InVCl2F [P4/mmm, tetragonal] was studied in r2SCAN+U, where its electric field gradient Vzz at F equals 9.12 ×10²¹ V/m² and its EFG asymmetry (F) equals 0.00.
Within r2SCAN meta-GGA, YMnSiN [P4/nmm] is found to have an average volume of yttrium atoms by Bader partitioning of 13.7 Å^3, an average volume of manganese atoms by Bader partitioning of 12.6 Å^3, an average volume of silicon atoms by Bader partitioning of 14.5 Å^3 and an average volume of nitrogen atoms by Bader partitioning of 16.1 Å^3.
Within r2SCAN meta-GGA, LaY2Rh [Pnma] is found to have a La magnetic moment of 0.04 μB and an Y magnetic moment of 0.04 μB.
Within r2SCAN meta-GGA, La3Y [C2/m] is found to have a La 5d partial density of states at the Fermi level per eV per La atom of 1.13, a La 4f partial density of states at the Fermi level per eV per La atom of 0.13 and an Y 4d partial density of states at the Fermi level per eV per Y atom of 1.01.
Within r2SCAN+U, CuNiPt2O6 [Cmmm] is found to have a shortest Ni–O distance of 1.83 Å, a shortest Pt–O distance of 2.00 Å and a shortest Cu–O distance of 2.08 Å.
DyCuSn [P63mc] was studied in r2SCAN meta-GGA, where its unscreened plasma energy of the conduction electrons equals 2.01 eV, its minimum unscreened plasma energy over polarizations equals 1.34 eV, its lowest plasmon excitation energy equals 13.98 eV, its αs (opaque sample) equals 50 %, its daylight transmittance of a 10 nm film equals 17 % and its width of the hyperbolic region equals 0.08 eV.
Sr2Pb2HoCu3O8 [P21/c, monoclinic] was studied in r2SCAN meta-GGA, where its total magnetic moment without the 4f contribution equals 0.00 μB per formula unit.
MgAgSn2 [P4/mmm, tetragonal] was studied in r2SCAN meta-GGA, where its electric field gradient Vzz at Mg equals -0.13 ×10²¹ V/m², its EFG asymmetry (Mg) equals 0.00, its modulus of the magnesium nuclear quadrupole coupling e²Qq/h equals 0.623 MHz, its highest Mg NQR frequency equals 0.187 MHz, its electric field gradient Vzz at Ag equals -0.86 ×10²¹ V/m² and its EFG asymmetry (Ag) equals 0.00.
Y2AgSi3 [Fmmm] was studied in r2SCAN meta-GGA, where its interband imaginary permittivity ε″ at 0.5 eV equals 64, its interband imaginary permittivity ε″ at 0.75 eV equals 22, its interband imaginary permittivity ε″ at 1 eV equals 16, its interband imaginary permittivity ε″ at 1.25 eV equals 21, its interband imaginary permittivity ε″ at 1.5 eV equals 20 and its interband imaginary permittivity ε″ at 2 eV equals 21.
TiBrCl [Pmn21] was studied in r2SCAN+U+rVV10 shifted to the HSE06 gap, where its n∞ equals 1.94, its ε∞ equals 3.74, its n(589 nm) equals 2.01, its Δn (long-wavelength limit) equals 0.118, its double refraction for 589 nm light equals 0.183 and its direct absorption onset at α = 1 μm⁻¹ equals 2.73 eV.
Within r2SCAN+U, Fe5O7 [Cm] is found to have a me* (DOS) of 4.1 m₀, a Nc at 300 K of 2.1e+20 cm^-3, an energy of the next same-spin conduction band above the lowest conduction band of 0.18 eV, an energy separation to the opposite-spin conduction band minimum of 0.06 eV, a mh of 7.8 m₀ and a hole density-of-states effective mass of 9.3 m₀.
MgCu6Al6 [Immm, orthorhombic] was studied in r2SCAN meta-GGA, where its shear elastic modulus equals 60.4 GPa, its elastic modulus equals 155 GPa, its Poisson ratio equals 0.28, its crystal density equals 5.22 g/cm3, its K equals 120 GPa and its universal elastic anisotropy index equals 0.24.
Within r2SCAN meta-GGA, BaB2O3(OH)2 [P2/c, monoclinic] is found to have a me* (DOS) of 0.55 m₀, a Nc at 300 K of 1e+19 cm^-3, an energy difference between the first and second conduction bands of 0.60 eV, a mh of 2.2 m₀, a hole density-of-states effective mass of 4.6 m₀ and a hole effective density of states (Nv) at 300 K of 2.5e+20 cm^-3.
Within r2SCAN meta-GGA, ZrTiCuGa [F-43m, cubic] is found to have a number of 4d electrons per zirconium atom in filled states of 3.3, a Zr 4d-band center vs. EF (occupied states) of -2.26 eV, a number of 3d electrons per titanium atom in filled states of 2.8, a Ti 3d-band center vs. EF (occupied states) of -1.55 eV, a number of 3d electrons per copper atom in filled states of 9.7 and a Cu 3d-band center vs. EF (occupied states) of -3.34 eV.
VMoIrSi [F-43m] was studied in r2SCAN meta-GGA, where its enthalpy of formation equals -0.51 eV per atom.
Ba2Cd2Sb3 [C2/m, monoclinic] was studied in r2SCAN+rVV10, where its energy above the hull (EAH) equals 0.0 meV per atom, its cohesive energy (E_coh) equals 3.08 eV per atom, its crystal density equals 6.07 g/cm3 and its formation enthalpy with spin-orbit coupling equals -0.869 eV per atom.
SrBeGeO4 [I-4, tetragonal] was studied in r2SCAN meta-GGA, where its electric field gradient Vzz at Sr equals 4.64 ×10²¹ V/m², its EFG asymmetry (Sr) equals 0.00, its modulus of the strontium nuclear quadrupole coupling e²Qq/h equals 34.2 MHz, its highest Sr NQR frequency equals 5.70 MHz, its electric field gradient Vzz at Be equals 0.21 ×10²¹ V/m² and its EFG asymmetry (Be) equals 0.00.
BaNi4Sb2 [R-3m] was studied in r2SCAN meta-GGA, where its interband imaginary permittivity ε″ at 0.5 eV equals 46, its interband imaginary permittivity ε″ at 0.75 eV equals 38, its interband imaginary permittivity ε″ at 1 eV equals 30, its interband imaginary permittivity ε″ at 1.25 eV equals 22, its interband imaginary permittivity ε″ at 1.5 eV equals 18 and its interband imaginary permittivity ε″ at 2 eV equals 10.
Within r2SCAN+rVV10 shifted to the HSE06 gap, C18H32CdN6O8 [C2] is found to have a direct absorption onset at α = 1 μm⁻¹ of 6.32 eV, a theoretical absorption onset relative to the band gap of 0.04 eV, a direct absorption onset at α = 10 μm⁻¹ of 6.55 eV, a direct optical absorption coefficient α at λ = 589 nm of 0.00 per μm and an ideal solar cell efficiency for a 0.5 μm thick absorber with direct absorption only of 0.0 %.
YSc2Ga [Cmcm] was studied in r2SCAN meta-GGA, where its Y magnetic moment equals 0.27 μB, its Sc magnetic moment equals 0.39 μB and its Ga magnetic moment equals -0.05 μB.
Within r2SCAN meta-GGA, filled skutterudite BaRu4Sb12 is found to have an elastic stiffness C11 of 199 GPa, an elastic stiffness C12 of 50.3 GPa and an elastic stiffness C44 of 47.7 GPa.
Within r2SCAN meta-GGA, La2RhPd3Al4 [P-4m2] is found to have a width of the hyperbolic region of 0.00 eV and a mean imaginary part of the interband dielectric function from 800 to 2500 nm of 42.
Au2RuF8 [P-1, triclinic] was studied in HSE06 hybrid DFT, where its theoretical Eg (direct) equals 0.39 eV.
Sr3Al3Ge2SbO14 [P321] was studied in r2SCAN meta-GGA, where its incompressibility equals 109 GPa.
C7H19Cl2N3OPtS [Cc, monoclinic] was studied in r2SCAN+rVV10, where its shortest N–H distance equals 1.02 Å, its shortest H–C distance equals 1.09 Å, its shortest N–C distance equals 1.32 Å, its shortest O–S distance equals 1.47 Å, its shortest N–Pt distance equals 2.01 Å and its shortest Pt–Cl distance equals 2.34 Å.
LaMgCuAg [F-43m, cubic] was studied in r2SCAN meta-GGA, where its enthalpy of formation equals -0.16 eV per atom.
Within r2SCAN meta-GGA, NiRuZnSn [F-43m, cubic] is found to have a Fermi-level density of states g(EF) in the presence of SOC of 0.46 per eV per atom.
MnNbMoO6 [P42nm, tetragonal] was studied in r2SCAN+U, where its shortest Mo–O distance equals 1.90 Å, its shortest Nb–O distance equals 1.95 Å and its shortest Mn–O distance equals 2.06 Å.
Ra2PtScO6 [Fm-3m, cubic] was studied in r2SCAN meta-GGA, where its V/N equals 14.1 A^3/atom.
SrPtIn [Pnma] was studied in r2SCAN meta-GGA, where its number of 5d electrons per platinum atom in filled states equals 9.3, its Pt 5d-band center vs. EF (occupied states) equals -2.95 eV, its number of 5s electrons per indium atom in filled states equals 1.4, its In 5s-band center vs. EF (occupied states) equals -5.56 eV, its number of 5p electrons per indium atom in filled states equals 2.3 and its In 5p-band center vs. EF (occupied states) equals -2.58 eV.
Hf2Zr3Zn [P4/mmm, tetragonal] was studied in r2SCAN meta-GGA, where its Re εr at 633 nm wavelength equals -5.4 and its optical dielectric constant (imaginary part, 633 nm) equals 21.
RaH2Cl4 [Fddd] was studied in r2SCAN+rVV10, where its splitting of the top two valence bands equals 0.02 eV.